DFT results

* InGaZnO4 quenched into the amorphous state at 3 K ps⁻¹, In atom (bonded to 6 O; 3.63 Å from the defect) at interstitial H (charge -1; as a hydroxyl; nearest metals Zn at 2.3 Å, Ga at 2.3 Å, In at 2.5 Å, Ga at 2.8 Å and In at 2.8 Å): r2SCAN (remark: not checked against measurements; a learned potential made the glass; it may ionize in a larger cell; metals trap two of the electrons, and in HSE06 such forms are almost never as stable as charge +1; without the cell's charged background, about 0.2 eV higher per unit of positive charge; with the core hole its sign may differ) initial-state In 1s binding-energy shift (relative to its element's mean in the defect-free film) -0.06 eV, initial-state In 1s binding-energy shift (relative to the same atom without the defect) -0.05 eV